Calculated properties

monoclinic CsAlSe2 (cesium aluminum selenide) (space group C2/c) by r2SCAN => net magnetic moment μ 0.0 μB per atom
orthorhombic La2Te5 (lanthanum telluride) (space group Cmcm) by r2SCAN+rVV10 => net magnetic moment μ 0.0 μB per atom
Ca2FeOsO6 (space group Cm) by r2SCAN+U => net magnetic moment μ 0.0 μB per atom
trigonal NaLiMnTe2 (sodium lithium manganese telluride) (space group P3m1) by r2SCAN+rVV10 => net magnetic moment μ 0.0 μB per atom
tetragonal LiInCl2 (lithium indium chloride) (space group I4/mcm) by HSE06+D3 => net magnetic moment μ 0.0 μB per atom
Sr3SnI2 (space group C2/m) by r2SCAN+rVV10 => net magnetic moment μ 0.0 μB per atom
AgCd2Te2I (space group Cmc21) by r2SCAN => net magnetic moment μ 0.0 μB per atom
CdGe4Si3O12 (space group P63) by HSE06 => net magnetic moment μ 0.0 μB per atom
rhombohedral Ru4GaGe3 (ruthenium gallium germanide) (space group R3) by r2SCAN+rVV10 => net magnetic moment μ 0.0 μB per atom
rhombohedral ZnAlSbTe (space group R3m) by r2SCAN => net magnetic moment μ 0.0 μB per atom
InS4 (space group I-4) by HSE06 => net magnetic moment μ 0.0 μB per atom
monoclinic Cd2Te3O8 (space group C2) by r2SCAN => net magnetic moment μ 0.0 μB per atom